First-principles data

the Σ3 (33-1)/(1 1 13)[1-10] asymmetric tilt grain boundary in fcc Ir | RPBE (remark: not checked against measurements; the cut leaves faces that lie above the crystal's plain ones) | W_sep (work of separation) 4.22 J/m2
metal-to-metal interface of bcc Mo(110) with an interfacial B dose of 12.5 × 10¹⁴ at/cm², listed from the bottom up, close-packed rows parallel | PBEsol (remark: the same calculation in r2SCAN missed its lab check; an idealized interface) | work of separation W_sep at the weakest plane 5.47 J/m2
Σ35 (513)[11-2] symmetric tilt grain boundary in fcc Rh | r2SCAN (remark: not checked against measurements) | W_sep (work of separation) 4.12 J/m2
Σ49 (853)[-111] symmetric tilt grain boundary in diamond-cubic Si | r2SCAN (remark: not checked against measurements; a lower structure may exist; may not be converged; the cut leaves faces that lie above the crystal's plain ones; may depend on the cell's size) | W_sep (work of separation) 2.55 J/m2
bcc W Σ13(431)[-111] symmetric tilt GB | PBEsol (remark: not checked against measurements) | W_sep (work of separation) 5.19 J/m2
asymmetric Σ3 [1-10] tilt boundary joining the (55-4) and (-1-18) planes of two body-centred cubic tantalum grains | PBEsol (remark: not checked against measurements) | W_sep (work of separation) 5.19 J/m2
Pd3Si-terminated Fe2P-type Pd2Si(0001) / 2.8 O atoms per nm² / Pd3Si2-terminated Fe2P-type Pd2Si(0001) junction, listed from the bottom up, close-packed rows parallel, the two leads aligned | PBEsol (remark: the same calculation in r2SCAN missed its lab check; an idealized interface; the parted faces rebuild; a lower structure may exist) | work of separation W_sep at the weakest plane 2.76 J/m2
the Σ31 (651)[-111] symmetric tilt grain boundary in fcc Al | PBEsol (remark: not checked against measurements) | W_sep (work of separation) 1.87 J/m2
Σ5 (001) twist grain boundary in C11b MoSi2 | RPBE (remark: not checked against measurements) | W_sep (work of separation) 2.17 J/m2
the Al-terminated θ-CuAl2(110) / 3.3 Cl atoms per nm² / Al2-terminated θ-CuAl2(110) junction, listed from the bottom up, close-packed rows parallel | r2SCAN (remark: this method missed its lab check; an idealized interface; the parted faces rebuild; a lower structure may exist) | work of separation W_sep at the weakest plane 1.12 J/m2
Σ77 (8-23)[11-2] symmetric tilt grain boundary in CsCl-type RhAl | PBEsol (remark: not checked against measurements) | W_sep (work of separation) 3.48 J/m2
twin boundary on the (312) plane in C11b WSi2 | r2SCAN (remark: not checked against measurements) | W_sep (work of separation) 2.84 J/m2
Σ3 (11-1)/(-1-15)[1-10] asymmetric tilt grain boundary in L12 Al3Sc | r2SCAN (remark: not checked against measurements) | W_sep (work of separation) 2.03 J/m2
the fcc Cu(111) / 12 S atoms per nm² / fcc Cu(111) junction, listed from the bottom up, close-packed rows parallel, the two leads aligned | r2SCAN (remark: this method missed its lab check; an idealized interface; the parted faces rebuild) | work of separation W_sep at the weakest plane 0.66 J/m2
(32-53) twin interface in Zr (hcp) | r2SCAN (remark: not checked against measurements; r2SCAN puts another bulk phase lower; a lower structure may exist; may depend on the cell's size) | W_sep (work of separation) 3.04 J/m2
Σ9 (114)[1-10] symmetric tilt grain boundary in rock-salt TaC | r2SCAN (remark: not checked against measurements) | W_sep (work of separation) 3.11 J/m2
two CsCl-type RuAl(110) electrodes joined by 7.9 S atoms per nm², listed from the bottom up, close-packed rows parallel | RPBE (remark: the same calculation in r2SCAN missed its lab check; an idealized interface; the parted faces rebuild) | work of separation W_sep at the weakest plane 1.19 J/m2
beta-Ga2O3 (001) twin GB | HSE06 (remark: not checked against measurements; the cut leaves faces that lie above the crystal's plain ones) | W_sep (work of separation) 2.52 J/m2
(210) twin boundary in m-HfO2 | HSE06 (remark: not checked against measurements; a lower structure may exist) | W_sep (work of separation) 1.95 J/m2
(323) twin boundary in β-tin | PBEsol (remark: not checked against measurements; a lower structure may exist; may depend on the cell's size; the boundary is a wide layer) | W_sep (work of separation) 0.91 J/m2
(10-13) symmetric tilt boundary about the [1-210] axis in hexagonal close-packed Hf | RPBE (remark: not checked against measurements) | W_sep (work of separation) 3.19 J/m2
Si-terminated fluorite NiSi2(111)/F/Si-terminated fluorite NiSi2(111) junction with 8 F atoms/nm², listed from the bottom up, close-packed rows parallel, the two leads twinned | PBEsol (remark: the same calculation in r2SCAN missed its lab check; an idealized interface; a lower structure may exist) | work of separation W_sep at the weakest plane 0.38 J/m2
(21-34) twin interface in Os (hcp) | PBEsol (remark: not checked against measurements) | W_sep (work of separation) 5.97 J/m2
Σ37 (610)[001] symmetric tilt grain boundary in CsCl-type NiAl | PBEsol (remark: not checked against measurements) | W_sep (work of separation) 3.95 J/m2